## ordered Ge0.2Si0.8C in No. 156
DFT-PBEsol results
cell parameter a: 3.107 Å
unit cell dimension c: 12.72 Å

## bismuth sodium titanate in No. 146
DFT-r2SCAN results
cell parameter a: 5.462 Å
unit cell dimension c: 13.64 Å

## ordered Sc0.5Al0.5N in No. 166
DFT-PBEsol results
cell parameter a: 3.031 Å
unit cell dimension c: 14.68 Å
mass density: 4.264 g/cm^3
average nearest-neighbor distance: 2.110 Å
average distance between Sc and its 6 nearest neighbours: 2.189 Å

## In2AlN3 in No. 156, gallium-for-aluminum substitution (site 2 of 2), 1 in every 6 substituted
DFT-r2SCAN results
cell parameter a: 3.402 Å
unit cell dimension c: 16.65 Å
average bond length at the dopant site (4 nearest neighbors): 2.054 Å
relative change in mean atomic volume: 0.444 %